Relaxed structures from a DFT study of Co(iPr-dad)2 adsorbed on Co/Si-terminated CoSi(100) precovered with 0.6 iPr-dad per nm²

They can include metastable forms and reference structures, such as a clean host or a free molecule. Learned potentials proposed many of the starting structures, and made any amorphous part.

A slab (C24Co65H48N6Si64), relaxed in rev-vdW-DF2 with the first 64 atoms held:
207
Lattice="12.4992 0 0 0 12.4992 0 0 0 32.5" pbc="T T F"
Co 0 2.219 6
Co 6.25 2.219 6
Co 3.125 5.344 6
Co 9.374 5.344 6
Co 0 8.469 6
Co 6.25 8.469 6
Co 3.125 11.594 6
Co 9.374 11.594 6
Si 0.983 0 6.055
Si 7.232 0 6.055
Si 4.107 3.125 6.055
Si 10.357 3.125 6.055
Si 0.983 6.25 6.055
Si 7.232 6.25 6.055
Si 4.107 9.374 6.055
Si 10.357 9.374 6.055
Si 4.687 0.58 6.874
Si 10.937 0.58 6.874
Co 2.468 1.562 6.929
Co 8.718 1.562 6.929
Si 1.562 3.704 6.874
Si 7.812 3.704 6.874
Co 5.593 4.687 6.929
Co 11.842 4.687 6.929
Si 4.687 6.829 6.874
Si 10.937 6.829 6.874
Co 2.468 7.812 6.929
Co 8.718 7.812 6.929
Si 1.562 9.954 6.874
Si 7.812 9.954 6.874
Co 5.593 10.937 6.929
Co 11.842 10.937 6.929
Co 4.687 2.468 8.21
Co 10.937 2.468 8.21
Co 1.562 5.593 8.21
Co 7.812 5.593 8.21
Co 4.687 8.718 8.21
Co 10.937 8.718 8.21
Co 1.562 11.842 8.21
Co 7.812 11.842 8.21
Si 0.58 1.562 8.264
Si 6.829 1.562 8.264
Si 3.704 4.687 8.264
Si 9.954 4.687 8.264
Si 0.58 7.812 8.264
Si 6.829 7.812 8.264
Si 3.704 10.937 8.264
Si 9.954 10.937 8.264
Co 5.344 0 9.139
Co 11.594 0 9.139
Si 3.125 0.983 9.084
Si 9.374 0.983 9.084
Co 2.219 3.125 9.139
Co 8.469 3.125 9.139
Si 0 4.107 9.084
Si 6.25 4.107 9.084
Co 5.344 6.25 9.139
Co 11.594 6.25 9.139
Si 3.125 7.232 9.084
Si 9.374 7.232 9.084
Co 2.219 9.374 9.139
Co 8.469 9.374 9.139
Si 0 10.357 9.084
Si 6.25 10.357 9.084
Co 0.01 2.228 10.427
Co 6.272 2.213 10.421
Co 3.136 5.336 10.428
Co 9.389 5.341 10.427
Co 0.013 8.454 10.43
Co 6.262 8.476 10.431
Co 3.148 11.592 10.42
Co 9.39 11.586 10.419
Si 7.239 0.001 10.483
Si 4.11 3.128 10.477
Si 10.358 3.134 10.492
Si 0.981 6.241 10.496
Si 7.233 6.247 10.491
Si 4.111 9.375 10.494
Si 10.361 9.365 10.483
Si 0.993 12.491 10.476
Si 4.72 0.567 11.296
Si 10.935 0.574 11.29
Co 2.479 1.538 11.336
Co 8.73 1.54 11.315
Si 1.584 3.69 11.323
Si 7.819 3.696 11.306
Co 5.601 4.671 11.309
Si 4.687 6.817 11.311
Si 10.949 6.812 11.336
Co 2.479 7.777 11.311
Co 8.729 7.786 11.313
Si 1.574 9.933 11.296
Si 7.823 9.945 11.302
Co 11.868 10.913 11.292
Co 11.85 4.69 11.35
Co 5.592 10.95 11.354
Co 4.696 2.457 12.562
Co 10.965 2.49 12.61
Co 1.598 5.587 12.621
Co 7.856 5.611 12.615
Co 4.716 8.727 12.616
Co 10.966 8.727 12.598
Co 1.626 11.854 12.592
Co 7.856 11.857 12.596
Si 0.573 1.558 12.735
Si 6.83 1.527 12.82
Si 3.719 4.643 12.849
Si 9.972 4.666 12.829
Si 0.581 7.752 12.84
Si 6.85 7.789 12.831
Si 3.74 10.887 12.847
Si 9.984 10.926 12.795
Co 8.437 3.066 13.434
Si 6.313 4.046 13.442
Co 5.316 6.19 13.441
Co 2.187 9.31 13.415
Co 8.467 9.329 13.425
Si 0.089 10.311 13.425
Co 11.591 12.45 13.39
Si 3.22 0.852 13.457
Si 9.465 0.926 13.469
Co 2.193 3.054 13.542
Si 0.084 4.051 13.494
Si 3.189 7.184 13.469
Si 9.434 7.199 13.482
Si 6.342 10.292 13.461
Co 11.56 6.159 13.618
Co 5.34 12.425 13.616
N 2.658 1.588 15.017
H 0.817 0.613 15.178
H 9.534 9.942 15.306
N 5.5 0.468 15.426
H 8.852 3.758 15.407
H 5.445 6.823 15.488
H 7.225 11.827 15.628
H 12.475 8.348 15.693
C 3.708 2.146 15.783
H 0.057 5.739 15.831
C 11.609 6.301 15.773
C 1.602 0.959 15.882
H 11.332 3.882 15.914
H 7.413 5.387 15.936
H 6.876 7.8 15.937
H 2.51 11.474 15.898
C 4.936 1.558 15.998
H 12.064 10.559 16.013
C 11.686 7.702 16.088
H 5.223 10.398 16.146
H 0.71 2.886 16.315
H 5.255 4.423 16.335
C 6.154 7.064 16.319
C 6.442 12.206 16.302
H 9.5 2.433 16.43
H 3.45 3.016 16.392
C 9.292 3.513 16.403
N 10.49 5.723 16.405
C 9.339 10.082 16.391
C 10.587 4.276 16.635
H 9.199 11.159 16.562
C 2.179 12.249 16.608
H 8.418 9.544 16.654
C 0.982 1.959 16.842
H 5.511 2.046 16.789
C 6.848 5.788 16.792
N 10.731 8.135 16.88
C 5.709 11.01 16.921
H 7.61 1.427 16.982
H 5.556 7.52 17.126
C 11.762 10.421 17.064
H 3.036 0.05 17.227
H 8.542 3.755 17.17
C 5.813 4.752 17.224
C 10.521 9.552 17.202
H 0.067 1.524 17.268
H 1.419 11.813 17.269
C 7.131 0.527 17.394
Co 9.513 6.848 17.466
H 6.416 10.373 17.475
H 11.549 11.421 17.473
H 0.113 9.992 17.616
H 4.935 11.356 17.623
H 1.656 2.208 17.676
H 6.291 3.875 17.687
N 7.838 6.107 17.829
H 5.084 5.168 17.937
H 7.914 12.405 17.854
C 11.084 4.017 18.064
H 6.442 0.825 18.2
H 12.061 4.496 18.234
H 11.186 2.939 18.255
H 10.211 9.569 18.258
H 10.36 4.432 18.781
C 7.447 6.195 19.11
N 9.456 7.288 19.273
H 11.329 8.165 19.329
H 6.465 5.867 19.453
C 8.396 6.795 19.938
C 10.595 7.798 20.062
H 11.602 5.874 20.22
H 9.646 9.742 20.385
C 11.274 6.691 20.875
H 8.312 6.846 21.025
C 10.177 8.97 20.96
H 12.154 7.093 21.398
H 11.067 9.427 21.418
H 10.589 6.276 21.63
H 9.515 8.637 21.772

A slab (C24Co65H48N6Si64), relaxed in rev-vdW-DF2 with the first 64 atoms held:
207
Lattice="12.4992 0 0 0 12.4992 0 0 0 32.5" pbc="T T F"
Co 0 2.219 6
Co 6.25 2.219 6
Co 3.125 5.344 6
Co 9.374 5.344 6
Co 0 8.469 6
Co 6.25 8.469 6
Co 3.125 11.594 6
Co 9.374 11.594 6
Si 0.983 0 6.055
Si 7.232 0 6.055
Si 4.107 3.125 6.055
Si 10.357 3.125 6.055
Si 0.983 6.25 6.055
Si 7.232 6.25 6.055
Si 4.107 9.374 6.055
Si 10.357 9.374 6.055
Si 4.687 0.58 6.874
Si 10.937 0.58 6.874
Co 2.468 1.562 6.929
Co 8.718 1.562 6.929
Si 1.562 3.704 6.874
Si 7.812 3.704 6.874
Co 5.593 4.687 6.929
Co 11.842 4.687 6.929
Si 4.687 6.829 6.874
Si 10.937 6.829 6.874
Co 2.468 7.812 6.929
Co 8.718 7.812 6.929
Si 1.562 9.954 6.874
Si 7.812 9.954 6.874
Co 5.593 10.937 6.929
Co 11.842 10.937 6.929
Co 4.687 2.468 8.21
Co 10.937 2.468 8.21
Co 1.562 5.593 8.21
Co 7.812 5.593 8.21
Co 4.687 8.718 8.21
Co 10.937 8.718 8.21
Co 1.562 11.842 8.21
Co 7.812 11.842 8.21
Si 0.58 1.562 8.264
Si 6.829 1.562 8.264
Si 3.704 4.687 8.264
Si 9.954 4.687 8.264
Si 0.58 7.812 8.264
Si 6.829 7.812 8.264
Si 3.704 10.937 8.264
Si 9.954 10.937 8.264
Co 5.344 0 9.139
Co 11.594 0 9.139
Si 3.125 0.983 9.084
Si 9.374 0.983 9.084
Co 2.219 3.125 9.139
Co 8.469 3.125 9.139
Si 0 4.107 9.084
Si 6.25 4.107 9.084
Co 5.344 6.25 9.139
Co 11.594 6.25 9.139
Si 3.125 7.232 9.084
Si 9.374 7.232 9.084
Co 2.219 9.374 9.139
Co 8.469 9.374 9.139
Si 0 10.357 9.084
Si 6.25 10.357 9.084
Co 0.013 2.222 10.427
Co 6.26 2.212 10.429
Co 3.138 5.338 10.427
Co 9.388 5.355 10.43
Co 0.018 8.459 10.422
Co 6.269 8.468 10.425
Co 3.136 11.587 10.427
Co 9.399 11.586 10.42
Si 0.987 -0.001 10.487
Si 7.232 0.001 10.471
Si 4.109 3.118 10.491
Si 10.358 3.132 10.489
Si 0.984 6.247 10.49
Si 7.236 6.252 10.497
Si 4.115 9.365 10.488
Si 10.368 9.372 10.481
Si 4.7 0.562 11.323
Si 10.949 0.574 11.297
Co 2.485 1.538 11.32
Co 8.723 1.545 11.299
Si 1.572 3.693 11.305
Si 7.817 3.698 11.305
Co 5.609 4.663 11.304
Co 11.842 4.682 11.33
Si 4.696 6.82 11.302
Si 10.959 6.816 11.317
Co 2.492 7.783 11.314
Co 8.713 7.834 11.348
Si 1.562 9.935 11.299
Si 7.84 9.944 11.295
Co 5.604 10.914 11.346
Co 11.856 10.914 11.315
Co 4.721 2.476 12.615
Co 10.965 2.481 12.606
Co 1.595 5.601 12.602
Co 7.854 5.606 12.627
Co 4.756 8.739 12.616
Co 10.982 8.719 12.596
Co 7.822 11.829 12.553
Co 1.597 11.859 12.607
Si 0.6 1.534 12.817
Si 6.831 1.514 12.818
Si 3.723 4.668 12.827
Si 0.592 7.757 12.844
Si 3.696 10.928 12.753
Si 9.964 10.9 12.811
Si 9.971 4.638 12.857
Si 6.875 7.78 12.859
Si 9.434 0.898 13.41
Co 8.433 3.042 13.428
Co 2.202 3.069 13.441
Si 6.314 4.062 13.444
Co 5.326 6.198 13.416
Si 9.455 7.181 13.427
Co 2.202 9.318 13.409
Co 11.569 12.436 13.435
Si 3.205 0.946 13.501
Si 0.079 4.031 13.466
Si 3.218 7.197 13.468
Si 6.355 10.248 13.482
Si 0.09 10.299 13.462
Co 5.311 12.443 13.54
Co 11.573 6.113 13.571
Co 8.488 9.314 13.634
N 5.847 11.007 15.055
H 3.944 10.159 15.247
H 11.997 0.254 15.366
H 8.423 3.062 15.446
H 1.55 5.952 15.362
N 8.721 9.926 15.412
H 2.195 3.566 15.543
H 11.384 1.927 15.659
C 11.583 5.946 15.714
H 11.932 6.995 15.683
H 10.16 8.464 15.684
H 9.389 6.324 15.808
H 5.604 8.396 15.822
C 6.91 11.573 15.801
C 4.778 10.412 15.931
H 11.319 10.67 15.956
C 8.159 11.029 15.976
H 7.441 5.437 16.059
C 10.229 5.706 16.14
C 11.77 1.025 16.153
H 1.29 1.721 16.216
H 3.382 4.649 16.319
N 12.456 5.001 16.3
C 1.366 5.425 16.322
C 9.709 9.247 16.306
C 2.351 4.27 16.396
H 6.668 12.47 16.377
C 8.461 2.853 16.544
H 3.952 12.344 16.492
C 5.275 9.124 16.581
H 9.254 2.116 16.719
H 8.763 11.556 16.727
H 1.325 11.825 16.721
H 10.994 0.605 16.812
H 7.487 2.422 16.823
C 10.854 10.133 16.795
C 0.552 1.315 16.935
N 10.055 4.673 16.925
C 4.273 11.404 16.966
C 7.572 5.142 17.113
H 8.136 7.997 17.13
H 4.457 8.665 17.159
H 2.239 3.695 17.327
C 8.724 4.157 17.296
H 6.112 9.331 17.265
H 11.623 9.496 17.26
H 6.636 4.66 17.432
H 2.645 6.838 17.362
H 0.915 7.258 17.43
C 1.109 0.033 17.536
Co 11.647 3.833 17.474
C 1.63 6.421 17.459
C 8.982 8.6 17.485
H 3.412 10.962 17.483
H 10.534 10.864 17.554
H 7.713 6.044 17.723
H 5.039 11.627 17.724
N 0.234 2.367 17.909
H 2.042 0.209 18.087
H 9.669 7.951 18.054
H 8.589 9.371 18.168
H 0.38 12.061 18.215
H 8.797 3.898 18.367
H 1.547 5.92 18.436
C 0.396 2.172 19.226
H 10.013 5.441 19.244
N 11.384 3.896 19.293
H 0.968 1.342 19.641
H 12.207 6.471 19.697
C 12.198 3.094 20.007
C 10.661 4.972 19.998
C 11.612 6.053 20.519
H 9.125 3.607 20.734
H 11.04 6.869 20.985
H 12.292 3.173 21.091
C 9.77 4.413 21.113
H 12.302 5.645 21.274
H 9.13 5.212 21.515
H 10.365 4.01 21.945

A slab (C24Co65H48N6Si64), relaxed in rev-vdW-DF2 with the first 64 atoms held:
207
Lattice="12.4992 0 0 0 12.4992 0 0 0 32.5" pbc="T T F"
Co 0 2.219 6
Co 6.25 2.219 6
Co 3.125 5.344 6
Co 9.374 5.344 6
Co 0 8.469 6
Co 6.25 8.469 6
Co 3.125 11.594 6
Co 9.374 11.594 6
Si 0.983 0 6.055
Si 7.232 0 6.055
Si 4.107 3.125 6.055
Si 10.357 3.125 6.055
Si 0.983 6.25 6.055
Si 7.232 6.25 6.055
Si 4.107 9.374 6.055
Si 10.357 9.374 6.055
Si 4.687 0.58 6.874
Si 10.937 0.58 6.874
Co 2.468 1.562 6.929
Co 8.718 1.562 6.929
Si 1.562 3.704 6.874
Si 7.812 3.704 6.874
Co 5.593 4.687 6.929
Co 11.842 4.687 6.929
Si 4.687 6.829 6.874
Si 10.937 6.829 6.874
Co 2.468 7.812 6.929
Co 8.718 7.812 6.929
Si 1.562 9.954 6.874
Si 7.812 9.954 6.874
Co 5.593 10.937 6.929
Co 11.842 10.937 6.929
Co 4.687 2.468 8.21
Co 10.937 2.468 8.21
Co 1.562 5.593 8.21
Co 7.812 5.593 8.21
Co 4.687 8.718 8.21
Co 10.937 8.718 8.21
Co 1.562 11.842 8.21
Co 7.812 11.842 8.21
Si 0.58 1.562 8.264
Si 6.829 1.562 8.264
Si 3.704 4.687 8.264
Si 9.954 4.687 8.264
Si 0.58 7.812 8.264
Si 6.829 7.812 8.264
Si 3.704 10.937 8.264
Si 9.954 10.937 8.264
Co 5.344 0 9.139
Co 11.594 0 9.139
Si 3.125 0.983 9.084
Si 9.374 0.983 9.084
Co 2.219 3.125 9.139
Co 8.469 3.125 9.139
Si 0 4.107 9.084
Si 6.25 4.107 9.084
Co 5.344 6.25 9.139
Co 11.594 6.25 9.139
Si 3.125 7.232 9.084
Si 9.374 7.232 9.084
Co 2.219 9.374 9.139
Co 8.469 9.374 9.139
Si 0 10.357 9.084
Si 6.25 10.357 9.084
Co 0.013 2.222 10.427
Co 6.261 2.211 10.428
Co 3.138 5.338 10.426
Co 9.387 5.354 10.429
Co 0.018 8.459 10.422
Co 6.269 8.468 10.425
Co 3.137 11.587 10.427
Co 9.4 11.586 10.421
Si 7.232 0 10.47
Si 4.109 3.117 10.49
Si 10.358 3.131 10.488
Si 0.984 6.248 10.489
Si 7.236 6.252 10.497
Si 4.116 9.365 10.488
Si 10.368 9.372 10.482
Si 0.987 12.498 10.487
Si 4.701 0.562 11.322
Si 10.95 0.573 11.297
Co 2.485 1.539 11.322
Co 8.723 1.545 11.299
Si 1.572 3.692 11.304
Si 7.817 3.698 11.305
Co 5.609 4.663 11.303
Co 11.842 4.681 11.329
Si 4.696 6.82 11.302
Si 10.959 6.816 11.317
Co 2.492 7.783 11.314
Co 8.713 7.833 11.349
Si 1.562 9.935 11.299
Si 7.84 9.943 11.295
Co 5.605 10.913 11.346
Co 11.856 10.915 11.317
Co 4.722 2.476 12.614
Co 10.965 2.48 12.606
Co 1.595 5.6 12.601
Co 7.853 5.605 12.628
Co 4.756 8.739 12.616
Co 10.982 8.718 12.597
Co 7.823 11.828 12.553
Co 1.597 11.859 12.607
Si 0.599 1.532 12.816
Si 6.831 1.513 12.817
Si 3.722 4.668 12.825
Si 0.593 7.756 12.845
Si 3.697 10.928 12.752
Si 9.964 10.899 12.813
Si 9.97 4.638 12.855
Si 6.875 7.779 12.859
Si 9.434 0.897 13.409
Co 8.433 3.041 13.428
Co 2.201 3.067 13.444
Si 6.314 4.062 13.445
Co 5.325 6.198 13.416
Si 9.456 7.178 13.428
Co 2.202 9.317 13.409
Co 11.569 12.436 13.439
Si 3.207 0.945 13.499
Si 0.077 4.03 13.464
Si 3.218 7.197 13.468
Si 6.355 10.249 13.483
Si 0.09 10.297 13.462
Co 5.311 12.444 13.538
Co 11.574 6.111 13.568
Co 8.487 9.312 13.635
N 5.848 11.011 15.055
H 3.943 10.17 15.245
H 1.572 5.903 15.337
H 11.995 0.197 15.357
H 8.404 3.051 15.439
N 8.716 9.914 15.416
H 2.173 3.492 15.498
H 11.416 1.889 15.634
C 11.603 5.919 15.708
H 11.958 6.966 15.694
H 10.142 8.438 15.691
H 9.412 6.308 15.822
H 5.6 8.406 15.832
C 6.913 11.571 15.803
C 4.775 10.423 15.93
H 11.321 10.628 15.97
C 8.159 11.019 15.979
C 11.775 0.981 16.136
H 7.459 5.424 16.08
C 10.25 5.68 16.14
H 1.315 1.621 16.22
H 3.394 4.562 16.249
C 2.36 4.198 16.346
N 12.474 4.957 16.273
C 1.388 5.365 16.293
C 9.694 9.224 16.312
H 6.676 12.469 16.379
C 8.466 2.83 16.534
H 3.939 12.355 16.481
C 5.265 9.135 16.587
H 9.261 2.09 16.685
H 8.765 11.543 16.733
H 10.983 0.582 16.787
H 7.497 2.398 16.829
C 10.844 10.099 16.807
H 1.266 11.727 16.761
C 0.554 1.246 16.932
N 10.076 4.636 16.912
C 4.269 11.42 16.96
C 7.598 5.12 17.13
H 8.108 7.984 17.125
H 4.442 8.678 17.159
H 2.256 3.621 17.277
C 8.746 4.126 17.293
H 2.695 6.747 17.34
H 6.096 9.342 17.277
H 11.604 9.454 17.279
Co 11.666 3.785 17.445
C 1.674 6.345 17.439
H 0.971 7.193 17.422
H 6.663 4.641 17.456
C 8.956 8.58 17.486
H 3.414 10.976 17.485
H 10.527 10.835 17.562
C 1.063 12.456 17.561
H 7.752 6.016 17.746
H 5.037 11.653 17.713
N 0.25 2.318 17.889
H 1.995 0.111 18.119
H 9.635 7.927 18.058
H 8.564 9.353 18.168
H 0.312 12.022 18.24
H 8.831 3.859 18.361
H 1.589 5.834 18.41
C 0.434 2.152 19.208
H 10.048 5.42 19.21
N 11.423 3.878 19.265
H 1.011 1.33 19.631
H 12.241 6.465 19.622
C 12.25 3.09 19.981
C 10.706 4.963 19.963
C 11.659 6.055 20.458
H 9.182 3.605 20.735
H 11.089 6.875 20.921
H 12.362 3.189 21.062
C 9.828 4.419 21.095
H 12.36 5.661 21.209
H 9.189 5.222 21.491
H 10.432 4.03 21.928

A slab (C24Co65H48N6Si64, net moment 0.8 μB), relaxed in rev-vdW-DF2 with the first 64 atoms held:
207
Lattice="12.4992 0 0 0 12.4992 0 0 0 32.5" pbc="T T F"
Co 0 2.219 6
Co 6.25 2.219 6
Co 3.125 5.344 6
Co 9.374 5.344 6
Co 0 8.469 6
Co 6.25 8.469 6
Co 3.125 11.594 6
Co 9.374 11.594 6
Si 0.983 0 6.055
Si 7.232 0 6.055
Si 4.107 3.125 6.055
Si 10.357 3.125 6.055
Si 0.983 6.25 6.055
Si 7.232 6.25 6.055
Si 4.107 9.374 6.055
Si 10.357 9.374 6.055
Si 4.687 0.58 6.874
Si 10.937 0.58 6.874
Co 2.468 1.562 6.929
Co 8.718 1.562 6.929
Si 1.562 3.704 6.874
Si 7.812 3.704 6.874
Co 5.593 4.687 6.929
Co 11.842 4.687 6.929
Si 4.687 6.829 6.874
Si 10.937 6.829 6.874
Co 2.468 7.812 6.929
Co 8.718 7.812 6.929
Si 1.562 9.954 6.874
Si 7.812 9.954 6.874
Co 5.593 10.937 6.929
Co 11.842 10.937 6.929
Co 4.687 2.468 8.21
Co 10.937 2.468 8.21
Co 1.562 5.593 8.21
Co 7.812 5.593 8.21
Co 4.687 8.718 8.21
Co 10.937 8.718 8.21
Co 1.562 11.842 8.21
Co 7.812 11.842 8.21
Si 0.58 1.562 8.264
Si 6.829 1.562 8.264
Si 3.704 4.687 8.264
Si 9.954 4.687 8.264
Si 0.58 7.812 8.264
Si 6.829 7.812 8.264
Si 3.704 10.937 8.264
Si 9.954 10.937 8.264
Co 5.344 0 9.139
Co 11.594 0 9.139
Si 3.125 0.983 9.084
Si 9.374 0.983 9.084
Co 2.219 3.125 9.139
Co 8.469 3.125 9.139
Si 0 4.107 9.084
Si 6.25 4.107 9.084
Co 5.344 6.25 9.139
Co 11.594 6.25 9.139
Si 3.125 7.232 9.084
Si 9.374 7.232 9.084
Co 2.219 9.374 9.139
Co 8.469 9.374 9.139
Si 0 10.357 9.084
Si 6.25 10.357 9.084
Co 0.016 2.219 10.416
Co 6.257 2.222 10.412
Co 3.141 5.348 10.429
Co 9.38 5.325 10.429
Co 0.006 8.458 10.424
Co 6.272 8.479 10.443
Co 3.138 11.588 10.42
Co 9.375 11.586 10.443
Si 0.987 0.002 10.485
Si 4.108 3.149 10.473
Si 10.354 3.119 10.487
Si 0.98 6.247 10.486
Si 7.234 6.243 10.492
Si 4.123 9.381 10.49
Si 10.353 9.363 10.498
Si 7.236 12.48 10.518
Si 4.689 0.587 11.284
Si 10.971 0.565 11.27
Co 2.473 1.558 11.303
Si 1.568 3.702 11.309
Si 7.824 3.689 11.319
Co 5.598 4.699 11.335
Co 11.854 4.661 11.308
Si 4.708 6.828 11.328
Si 10.932 6.807 11.302
Co 2.482 7.793 11.287
Co 8.735 7.77 11.305
Si 1.561 9.942 11.285
Si 7.837 9.951 11.319
Co 11.865 10.895 11.299
Co 8.742 1.511 11.367
Co 5.629 10.937 11.387
Co 4.694 2.517 12.576
Co 10.985 2.486 12.592
Co 1.603 5.62 12.608
Co 7.838 5.598 12.626
Co 4.726 8.742 12.621
Co 10.982 8.717 12.615
Co 1.61 11.862 12.598
Si 6.776 1.61 12.677
Si 0.612 1.559 12.842
Si 9.95 4.63 12.847
Si 3.724 4.674 12.838
Si 0.604 7.79 12.838
Si 3.711 10.923 12.758
Si 10.012 10.902 12.844
Co 7.843 11.861 12.767
Si 6.853 7.756 12.851
Si 3.201 0.949 13.42
Co 11.568 6.183 13.411
Si 3.182 7.2 13.409
Co 2.213 9.327 13.389
Co 8.472 9.298 13.402
Co 11.649 12.428 13.365
Co 5.316 0.012 13.479
Si 9.608 0.906 13.475
Co 8.379 3.034 13.483
Co 2.202 3.071 13.454
Si 0.077 4.075 13.455
Si 6.299 4.075 13.494
Si 9.459 7.171 13.474
Si 6.341 10.202 13.544
Si 0.107 10.296 13.465
Co 5.296 6.184 13.579
C 7.848 12.403 14.783
N 8.636 1.124 14.955
N 5.722 11.256 14.995
C 6.418 12.456 15.156
H 8.348 11.55 15.282
H 2.383 2.709 15.382
H 5.896 7.11 15.384
H 4.15 10.047 15.575
H 10.791 2.703 15.719
H 3.497 8.058 15.731
H 1.068 7.777 15.795
H 9.234 3.546 15.874
H 2.807 4.385 15.946
H 7.041 4.689 15.904
H 6.098 0.619 15.971
H 4.042 3.094 15.964
C 5.13 6.589 15.993
H 3.403 12.417 15.96
C 2.977 3.314 16.124
C 4.823 10.768 16.074
H 10.956 0.205 16.175
H 0.812 6.068 16.211
C 9.152 1.413 16.319
C 9.868 2.757 16.317
C 3.872 7.188 16.278
H 7.858 6.965 16.483
C 0.851 7.086 16.627
H 6.299 9.26 16.63
C 3.968 11.853 16.718
C 10.085 0.315 16.845
H 0.467 2.466 16.94
C 6.825 5.084 16.92
N 5.474 5.646 16.915
H 9.589 11.836 16.919
H 8.266 1.474 16.979
H 12.353 7.342 17.019
C 5.687 10.04 17.106
H 8.879 5.728 17.241
C 7.867 6.162 17.236
H 4.573 0.06 17.31
H 10.138 3.055 17.343
N 3.214 6.675 17.31
H 2.272 9.321 17.377
H 3.246 11.384 17.402
C 2.508 2.922 17.524
H 0.711 4.147 17.482
H 6.201 3.119 17.622
H 6.361 10.754 17.608
H 2.755 1.857 17.705
C 0.994 3.1 17.669
C 1.904 7.206 17.729
H 10.45 0.585 17.849
C 6.886 3.93 17.916
H 5.056 9.56 17.869
H 7.905 3.527 17.976
Co 4.166 5.309 18.175
H 7.668 6.607 18.226
C 2.027 8.652 18.217
N 3.231 3.734 18.507
H 1.603 6.574 18.58
H 1.073 8.992 18.646
H 0.657 2.825 18.68
H 6.592 4.272 18.922
H 2.811 8.748 18.984
C 3.284 3.348 19.791
N 4.234 5.429 20.032
H 2.903 2.376 20.117
H 4.935 7.359 20.054
C 3.846 4.301 20.65
H 6.792 5.892 20.817
C 4.726 6.578 20.804
H 2.719 7.312 21.221
C 6.037 6.257 21.527
H 3.954 4.151 21.727
C 3.655 7.108 21.762
H 6.432 7.158 22.02
H 3.995 8.041 22.236
H 5.887 5.486 22.298
H 3.439 6.381 22.558
